Computed values

formula	space group	system	expt.	method	remark	result
cubic rocksalt (B1) GaN with calcium and niobium substituting 8.33% and 4.17% of the cations, respectively	-	stress-free, one quasi-random Ga42Ca4Nb2N48 cell	-	DFT (PBEsol)	not checked against measurements	a-axis lattice parameter 4.300 Å
polar orthorhombic Hf0.5Zr0.5O2 (space group Pca2_1) with 6.25% of the cations replaced by Y and 6.25% by P	-	stress-free, one quasi-random Hf14Zr14Y2P2O64 cell	-	hybrid DFT (HSE06)	not checked against measurements	a-axis lattice parameter 5.306 Å; b lattice parameter 5.061 Å; lattice constant c 5.099 Å
rock-salt MgO:Hf with 2 Hf substituting for Mg and 2 Mg vacancies, 16 formula units	-	lowest arrangement found, stress-free, space group C2/m, pseudocubic axes a ≤ b ≤ c	-	DFT (PBEsol)	not checked against measurements	cell length a 4.170 Å; b-axis lattice constant 4.298 Å; lattice parameter c 4.298 Å; volume per f.u. 19.25 Å3; max. cell-angle deviation from 90° 0.2 °
zincblende Zn0.67Mg0.33O with 2.08% Ce and 2.08% charge-compensating vacancies on the cation sublattice	-	stress-free, one quasi-random Zn30Mg16CeO48 cell	-	DFT (r2SCAN)	not checked against measurements	a-axis lattice parameter 4.558 Å
zinc blende Al0.75Sc0.25N with As on 8.33% of the anion sites	-	stress-free, one quasi-random Al36Sc12N44As4 cell	-	r2SCAN+rVV10	not checked against measurements	a-axis lattice parameter 4.578 Å
polar orthorhombic HfO2 (space group Pca2_1) with 6.25% of the cations replaced by Sr and 12.5% by Nb	-	stress-free, one quasi-random Hf26Nb4Sr2O64 cell	-	r2SCAN+rVV10	not checked against measurements	a-axis lattice parameter 5.249 Å; b lattice parameter 5.033 Å; lattice constant c 5.089 Å
rock salt AlN with Li on 8.33% of the cation sites and Ta on 8.33% of the cation sites	-	stress-free, one quasi-random Al40Li4Ta4N48 cell	-	DFT (PBEsol)	not checked against measurements	a-axis lattice parameter 4.097 Å
Ba-alloyed rock-salt SrO containing 2 Ba in place of Sr per 16 formula units	-	one quasi-random cell, stress-free, space group Fmmm, pseudocubic axes a ≤ b ≤ c	-	DFT (PBEsol)	not checked against measurements	cell length a 5.174 Å; b-axis lattice constant 5.174 Å; lattice parameter c 5.175 Å; volume per f.u. 34.64 Å3; max. cell-angle deviation from 90° 0.1 °
layered hexagonal phase of AlN containing calcium at 8.33% and hafnium at 8.33% of the cation sites, constrained to stay flat	-	clamped to the wurtzite phase's (0001) plane at 0% biaxial strain, one quasi-random Al40Ca4Hf4N48 cell	-	DFT (r2SCAN)	not checked against measurements	a-axis lattice parameter 3.207 Å; lattice constant c 4.560 Å
Mg-alloyed rock-salt CaO containing 2 Mg in place of Ca per 16 formula units	-	one quasi-random cell, stress-free, space group Fmmm, pseudocubic axes a ≤ b ≤ c	-	DFT (PBEsol)	not checked against measurements	cell length a 4.706 Å; b-axis lattice constant 4.706 Å; lattice parameter c 4.706 Å; volume per f.u. 26.06 Å3; max. cell-angle deviation from 90° 0.1 °
GaN (wurtzite), Mg content 16.7% and Sn content 16.7% of cation sites	-	stress-free, one quasi-random Ga32Mg8Sn8N48 cell	-	DFT-LDA	not checked against measurements	a-axis lattice parameter 3.235 Å; lattice constant c 5.237 Å
B1-phase Zn0.67Mg0.33O with Ce occupying 4.17% of the cation sites and 4.17% of the cation sites vacant for charge compensation	-	stress-free, one quasi-random Zn28Mg16Ce2O48 cell	-	DFT (r2SCAN)	not checked against measurements	a-axis lattice parameter 4.289 Å
Be-alloyed rock-salt SrO containing 4 Be in place of Sr per 16 formula units	-	one quasi-random cell, stress-free, space group P1, pseudocubic axes a ≤ b ≤ c	-	DFT-LDA	not checked against measurements	cell length a 4.915 Å; b-axis lattice constant 4.958 Å; lattice parameter c 5.030 Å; volume per f.u. 30.42 Å3; max. cell-angle deviation from 90° 6.4 °
zinc blende AlN with Sr on 12.5% of the cation sites and Ti on 12.5% of the cation sites	-	stress-free, one quasi-random Al36Sr6Ti6N48 cell	-	DFT (r2SCAN)	not checked against measurements	a-axis lattice parameter 4.540 Å
perovskite BaZrO3 supercell of 8 formula units with 1 Ba removed and 2 H added interstitially	-	lowest arrangement found, stress-free, space group Pmm2, pseudocubic axes a ≤ b ≤ c	-	r2SCAN+rVV10	not checked against measurements	cell length a 4.164 Å; b-axis lattice constant 4.184 Å; lattice parameter c 4.223 Å; volume per f.u. 73.57 Å3; mean interoctahedral B–X–B bond angle 168.3 °
perovskite BaZrO3 with 1 N_O and 1 F_O substitutions in 8 formula units	-	lowest arrangement found, stress-free, space group Pmm2, pseudocubic axes a ≤ b ≤ c	-	DFT (PBEsol)	not checked against measurements; its symmetry isn't settled	cell length a 4.167 Å; b-axis lattice constant 4.184 Å; lattice parameter c 4.207 Å; volume per f.u. 73.34 Å3; mean interoctahedral B–X–B bond angle 171.3 °
B1-phase Zn0.67Mg0.33O with Ge occupying 4.17% of the cation sites and 4.17% of the cation sites vacant for charge compensation	-	stress-free, one quasi-random Zn28Mg16Ge2O48 cell	-	DFT (r2SCAN)	not checked against measurements	a-axis lattice parameter 4.240 Å
cubic Ni3Si	Pm-3m	L12 structure	a = 3.5 Å (L1_2)	RPBE	-	a-axis length 3.533 Å
(111)-oriented rock-salt MgO/ZnO superlattice	-	1 and 1 cation planes in turn, stress-free, space group R-3m, pseudocubic axes a ≤ b ≤ c	-	DFT (PBEsol)	not checked against measurements	cell length a 4.238 Å; b-axis lattice constant 4.238 Å; lattice parameter c 4.238 Å; volume per f.u. 19.03 Å3; max. cell-angle deviation from 90° 0.3 °
polar orthorhombic HfO2 (space group Pca2_1) with 6.25% of the cations replaced by Y and 6.25% by V	-	stress-free, one quasi-random Hf28Y2V2O64 cell	-	DFT-LDA	not checked against measurements	a-axis lattice parameter 5.203 Å; b lattice parameter 4.974 Å; lattice constant c 5.009 Å
rutile TiO2 with 4 P for Ti and 1 Ti vacancy in 12 formula units	-	lowest arrangement found, stress-free, space group C2, the ideal rutile cell's axes a ≤ b	-	r2SCAN+rVV10	not checked against measurements; the rutile cell is partly reconstructed	cell length a 4.533 Å; b-axis lattice constant 4.549 Å; lattice parameter c 3.366 Å; volume per f.u. 33.69 Å3; max. cell-angle deviation from 90° 13.9 °
layered hexagonal (held flat) AlN with Mg on 25% of the cation sites and Ta on 12.5% of the cation sites	-	clamped to the wurtzite phase's (0001) plane at -3% biaxial strain, one quasi-random Al30Mg12Ta6N48 cell	-	DFT-LDA	not checked against measurements	a-axis lattice parameter 3.105 Å; lattice constant c 4.581 Å
rock-salt MgO with 4 Y for Mg and 2 Mg vacancies in 16 formula units	-	lowest arrangement found, stress-free, space group C2, pseudocubic axes a ≤ b ≤ c	-	DFT-LDA	not checked against measurements	cell length a 4.258 Å; b-axis lattice constant 4.418 Å; lattice parameter c 4.418 Å; volume per f.u. 20.76 Å3; max. cell-angle deviation from 90° 1.4 °
Ru	Fm-3m	under a constant hydrostatic tension of 2 GPa	-	RPBE	-	a-axis length 3.838 Å
layered hexagonal (held flat) Al0.75Sc0.25N with C on 4.17% of the anion sites and O on 4.17% of the anion sites	-	stress-free, one quasi-random Al36Sc12C2N44O2 cell	-	r2SCAN+rVV10	not checked against measurements	a-axis lattice parameter 3.385 Å; lattice constant c 4.299 Å
layered hexagonal phase of AlN containing zinc at 16.7% and hafnium at 16.7% of the cation sites, constrained to stay flat	-	clamped to the wurtzite phase's (0001) plane at -3% biaxial strain, one quasi-random Al32Zn8Hf8N48 cell	-	DFT (r2SCAN)	not checked against measurements	a-axis lattice parameter 3.122 Å; lattice constant c 5.121 Å
layered hexagonal phase of ZnO with cerium on 4.17% of the cation sites and a compensating cation-vacancy concentration of 4.17% of those sites, constrained to stay flat	-	stress-free, one quasi-random Zn44Ce2O48 cell	-	DFT-LDA	not checked against measurements	a-axis lattice parameter 3.386 Å; lattice constant c 4.414 Å
orthorhombic P	Cmce	black-phosphorus-type structure, axes a < c < b	-	optB88-vdW	-	a-axis length 3.338 Å; b lattice parameter 10.724 Å; lattice parameter c 4.471 Å
GaN in the flat-layer P6_3/mmc-type hexagonal structure (planarity imposed), 8.33% of cation sites occupied by In	-	clamped to the wurtzite phase's (0001) plane at -1% biaxial strain, one quasi-random Ga44In4N48 cell	-	DFT-LDA	not checked against measurements	a-axis lattice parameter 3.150 Å; lattice constant c 5.228 Å
180° ferroelectric domain wall lying in the (11-20) plane of wurtzite Al0.667Mg0.167Zr0.167N	-	the armchair inversion boundary, one random arrangement of 240 sites	-	r2SCAN+rVV10	-	monodomain lattice parameter a 3.244 Å; c_single-domain 5.033 Å
hexagonal CW	P-6m2	WC-type structure, under a constant hydrostatic pressure of 8 GPa	CW (simple hexagonal, P-6m2) at ambient pressure: a = 2.906, c = 2.837 Å (298 K)	RPBE	-	a-axis length 2.912 Å; lattice parameter c 2.841 Å
rock salt ZnO with Se on 4.17% of the anion sites	-	stress-free, Zn48O46Se2 cell	-	DFT-LDA	not checked against measurements	a-axis lattice parameter 4.267 Å